DFT results

According to r2SCAN, potassium trivanadate (KV3O8) (P2_1/m) has a volume of 13.3 Å³/atom. At the r2SCAN level, Ba2PtAuIn4 (Amm2) shows a volume of 28.0 Å³/atom. According to r2SCAN, MnNiP4 (P2/m) has a volume of 13.1 Å³/atom. According to r2SCAN+rVV10, NaCl-type neptunium monotelluride has a volume of 30.8 Å³/atom.